crystal & case & functional & remark & result \\
\hline
a-SiO2 with a surface OH coverage of 4.1 per nm² & tetraisopropoxohafnium adsorbed on a full inhibitor layer of bis(dimethylamino)dimethylsilane (bound by SiMe2(NMe2)2 + H* → SiC4H12N* + C2H7N; 2.1 per nm²), less one molecule per cell,, cell footprint 1.45 nm² & transition-state theory on r2SCAN+rVV10 & not checked against measurements; crowded by its periodic images; one patch of a glass that a learned potential made; the reference layer relaxed to a lower form; the slab has a lower form; with estimated vibrations & Arrhenius Ea for molecular desorption at 250 °C 1.02 eV; log10 of the frequency factor for molecular desorption in s⁻¹ at 250 °C 19.9; log10 k_des (k_des in s⁻¹) for desorption of the intact molecule at 150 °C 7.7; log10 k_des (k_des in s⁻¹) for desorption of the intact molecule at 250 °C 10.1; log10 k_des (k_des in s⁻¹) for desorption of the intact molecule at 350 °C 11.6 \\
amorphous-phase InGaZnO4 & O atom (bonded to 1 In, 2 Ga and 1 Zn; 3.14 Å from the defect) at an O vacancy (charge 0; the missing O was bonded to 1 In, 1 Ga and 1 Zn; nearest metals Zn at 1.7 Å, Ga at 1.7 Å, In at 2.5 Å, Ga at 2.6 Å and In at 2.9 Å) & HSE06 on r2SCAN geometries & such values missed their lab check; a learned potential made the glass; includes a lasting rearrangement of the glass & electric quadrupole coupling constant C_Q of the O-17 nucleus 3.25 MHz \\
dissociation of adsorbed Ru(C2H5)Cl(CO)3 into adsorbed Ru(C2H4)Cl(CO)3 and H on Ru(0001) & - & optB88-vdW//rev-vdW-DF2 & the same calculation in rev-vdW-DF2 missed its lab check; a ligand is bound by another atom than usual; further bonds break past the saddle & ETS − EIS, with the adsorbed reactant as initial state 1.17 eV \\
amorphous HfO2 with 6.7 OH per nm² & reaction O-H* + Ru(EtCp)2 → O-Ru(EtCp)* + EtCpH (Ru(EtCp)2 = bis(ethylcyclopentadienyl)ruthenium) at a full inhibitor layer of ethanol (bound by EtOH + OH* → C2H5O* + H2O; 5.9 per nm²), less one molecule per cell,, 1.19 nm² cell & rev-vdW-DF2//r2SCAN+rVV10 & not checked against measurements; an unconfirmed saddle; one patch of a glass that a learned potential made & transition-state level, with the zero of energy at the separated reactants 1.88 eV; barrier height measured from the adsorbed state 2.67 eV; ΔETS, inhibited minus uninhibited surface, each at its best site 1.07 eV \\